First-principles data

When Cu3TeS3Cl (No. 160) (biaxially strained by +1.6% in the (0001) plane) is calculated with r²SCAN, the lowest Γ-point phonon frequency excluding acoustic modes (imaginary reported as negative) is 54.47 cm^-1. When ordered GaTe0.25Se0.75 (No. 156) (biaxially strained by -3% in the (0001) plane) is calculated with PBE+D3(BJ), the strain along the (0001) plane normal is 1.538 %.